According to GGA-PBEsol, copper germanium telluride (space group P31m) has a bulk modulus of 56 GPa.

According to PET-OMAD-S (machine-learned potential), ordered Ti$_{2}$CSi$_{0.5}$Sn$_{0.5}$ (space group P$\bar{6}$m2) has a bulk modulus of 148 GPa.

According to PET-OMat-S (machine-learned potential), AlAuTa$_{2}$ (space group P4/mmm) has a bulk modulus of 168 GPa.

At the GGA-PBEsol level, YLi4Ag (space group F-43m) shows a bulk modulus of 32 GPa.

At the PET-MAD-S 1.6 (machine-learned potential) level, AlAs$_{7}$In$_{6}$ (space group I$\bar{4}$m2) shows a bulk modulus of 57 GPa.

At the SevenNet-l3i5 (machine-learned potential) level, MgNbNiRu (space group F$\bar{4}$3m) shows a bulk modulus of 174 GPa.

At the HSE level, MgNZr$_{3}$ (space group Pmmm) shows a bulk modulus of 105 GPa.

At the GGA-PBEsol level, Cu$_{2}$Se$_{3}$Si (space group Cmc2$_{1}$) shows a bulk modulus of 75 GPa.